Calculated properties

We ran DFT-r2SCAN on Mg3PtAl3Sn2 (space group P-62m) and found that its reflectance (450 nm) is 63 %, its reflectance (550 nm) is 62 %, its reflectance (633 nm) is 65 % and its reflectance (650 nm) is 65 %.
We ran DFT-r2SCAN on V5SiB2 T2 phase and found that its shear modulus is 186 GPa, its Young's modulus is 443 GPa, its Poisson ratio is 0.19, its density is 5.71 g/cm³, its hydrostatic bulk modulus is 239 GPa and its universal anisotropy index is 0.03.
We ran DFT-r2SCAN on Ca2Pd3Ga4Ge (space group P-4m2) and found that its volume is 18.9 Å³ per atom.
We ran DFT-r2SCAN on La15YIn4 (space group P4/mmm) and found that its nearest neighbours (La–La) is 3.54 Å, its nearest neighbours (La–In) is 3.58 Å and its nearest neighbours (La–Y) is 3.62 Å.
We ran DFT-r2SCAN on Y2CoIrB2N2 (space group P-4m2) and found that its magnetisation is 0.028 T and its spin polarisation at Fermi level is -30 %.
We ran DFT-r2SCAN on Ba3Pd7Au2 (space group R-3m) and found that its states at the Fermi level per eV per atom of its element (Ba 5d) is 0.11, its states at the Fermi level per eV per atom of its element (Pd 4d) is 0.21 and its states at the Fermi level per eV per atom of its element (Au 5d) is 0.031.
We ran DFT-r2SCAN on Mg6RuGa2 (space group P-62m) and found that its bulk modulus is 61 GPa.
When Ga2BiAs (space group I-42d) is calculated with r2SCAN+rVV10, the bulk modulus is 57 GPa.
When Na2Ag2Br5 (space group Ima2) is calculated with r2SCAN+rVV10, the volume is 28.0 Å³ per atom.
When Sc2Zn5Al (space group Amm2) is calculated with DFT-r2SCAN, the mean Bader charge (Sc) is 1.45 e, the mean Bader charge (Zn) is -0.63 e and the mean Bader charge (Al) is 0.23 e.
When NaAuGa3 (space group I4mm) is calculated with DFT-r2SCAN, the field gradient Vzz (Na) is 0.71 ×10²¹ V/m², the field gradient's asymmetry (Na) is 0.00, the quadrupole coupling size (Na) is 1.80 MHz and the highest NQR line (Na) is 0.898 MHz.
When ScAgGa6 (space group Cmmm) is calculated with DFT-r2SCAN, the electrons per atom (filled shells, Ga 4p) is 2.0 and the band centre from the Fermi level (filled shells, Ga 4p) is -3.91 eV.
When LaRuAsF (space group P4/nmm) is calculated with DFT-r2SCAN, the volume is 17.9 Å³ per atom.
When K4Tc2OCl10 (space group I4/mmm) is calculated with r2SCAN+rVV10, the electron density of states mass is 17 m_e, the effective density of conduction states at 300 K is 1.8e+21 per cm³, the distance to the next conduction band of its spin is 0.00 eV, the hole mass is 4.7 m_e, the hole density of states mass is 9.1 m_e and the effective density of valence states at 300 K is 6.9e+20 per cm³.
We ran DFT-r2SCAN on La6RuRh2Pd (space group R3) and found that its electrons per atom (filled shells, La 5d) is 2.0, its band centre from the Fermi level (filled shells, La 5d) is -1.91 eV, its electrons per atom (filled shells, La 4f) is 0.2, its band centre from the Fermi level (filled shells, La 4f) is -1.99 eV, its electrons per atom (filled shells, Ru 4d) is 7.4 and its band centre from the Fermi level (filled shells, Ru 4d) is -2.00 eV.
When LiH3As2O7 (space group C2/m) is calculated with r2SCAN shifted to the HSE06 gap, the refractive index at long wavelengths is 1.66, the electronic permittivity is 2.74, the refractive index at 589 nm is 1.67, the birefringence at long wavelengths is 0.026, the birefringence at 589 nm is 0.027 and the Abbe number is 59.